Calculations on Sc_Ti in Ru4TiGe3 (I4/mmm) (sublattice concentration 1/4) with MACE-MPA-0 (machine-learned potential) yield a ΔE_sub of 0.06 eV.
With rVV10, we obtain for In_Ge (site 2 of 3) in Ge5Te6 (C2/m) (sublattice concentration 1/15) a ΔE_sub of -0.52 eV.
Calculations on HgLiCsSe2 (I-4m2) with r²SCAN yield an atomic volume of 29.0 Å^3/atom.
Calculations on Y3MnAl3SiGe (P-6) with r²SCAN (remark: doubtful) yield a polycrystalline longitudinal elastic wave velocity v_l of 6.157 km s⁻¹, a v_t (polycrystal) of 3.827 km s⁻¹ and a Debye temperature derived from elastic moduli of 466.4 K.
Calculations on MgAgCuIn (F-43m) with GGA-PBEsol (remark: without LO-TO splitting) yield a highest-frequency Γ mode without LO–TO splitting of 226 1/cm.
Calculations on a neutral Ga vacancy in CaAg3Ga2 (P6/mmm) (36-atom cell) with optB88-vdW yield a N(E) within ~0.4 eV of E_F of 0.402 states/eV per atom.
Calculations on neutral Co_Al in Al4Ni2CoTi (P4/mmm) (32-site supercell) with r2SCAN+rVV10 yield a N(E) within ~0.4 eV of E_F of 0.558 states/eV per atom.
Calculations on Hf4CoAg (P4/mmm) with HSE (remark: doubtful: it includes the strain energy of another functional's geometry) yield a heat of formation of -0.18 eV/atom.
With r²SCAN, we obtain for the (100) surface of BeHg3S4 (I-42m) (8.4 Å film) a CBM depth below vacuum of 5.30 eV.
Calculations on the (10-10) surface of cesium magnesium triiodide (CsMgI3) (P63/mmc) (21.1 Å slab) with r²SCAN yield a surface energy σ of 0.08 J/m^2.
With HSE, we obtain for AlCr (Imma) (remark: doubtful: it includes the strain energy of another functional's geometry) a heat of formation of 0.41 eV/atom.
Calculations on I substituting for Se in Cu3SbSe4 (P-43m) (1 in 16) with HSE yield a N(E) within ~0.4 eV of E_F of 0.176 states/eV per atom.
With r²SCAN, we obtain for C_N (next to 2 Ti and 2 Zr) in Ti2ZrN4 (Cmcm) (sublattice concentration 1/24) a N(E) within ~0.4 eV of E_F of 0.143 states/eV per atom.
Calculations on an isolated sheet of CaS2C2O6F6 (R-3) (2-layer-thick film) with HSE06+D3 yield an energy of cleavage of 0.09 J/m^2.
With r²SCAN, we obtain for the (11-20) surface of Y3C2 (P-3m1) (3.6 Å slab) a N(E) within ~0.2 eV of E_F of 0.403 states/eV per atom.
With GGA-PBEsol, we obtain for Cu2AuPd2 (C2/m) an atomic volume of 13.8 Å^3/atom.
With GGA-PBEsol, we obtain for Ti_V in Cr3Si-type NiV3 (sublattice concentration 1/24) a ΔE_sub of -0.14 eV.
Calculations on SnPdLu (P31m) with LDA yield a N(E) within ~0.4 eV of E_F of 0.415 states/eV per atom.
With HSE, we obtain for Cd_Au in Au3K3As2 (R-3m) (sublattice concentration 1/12) (remark: doubtful: it includes the strain energy of another functional's geometry) a ΔE_sub of 1.05 eV.
With rVV10, we obtain for neutral V_Pt (site 2 of 5) in Pt5S4Se5Te (P3m1) (45-atom simulation cell, with respect to the elemental phases) a formation enthalpy of 2.92 eV.
With GGA-PBEsol, we obtain for SnRu5Hf4 (P4/mmm) (remark: without LO-TO splitting) a highest-frequency Γ mode without LO–TO splitting of 225 1/cm.
With BEEF-vdW, we obtain for TiHfGe (P-62m) a N(E) within ~0.2 eV of E_F of 0.541 states/eV per atom.
With GGA-PBEsol, we obtain for the (010) surface of Ba2Au6AgZn (C2/m) (10.3 Å film) a mean distance to the closest neighbouring atom of 2.686 Å, a geometric slab thickness excluding atomic radii of 9.434 Å and a minimum nearest-neighbour distance of 2.479 Å.
With optB88-vdW, we obtain for P_Se (site 9 of 10) in Sn2Ti2TaSe10 (P3m1) (sublattice concentration 1/30) a N(E) within ~0.4 eV of E_F of 0.396 states/eV per atom.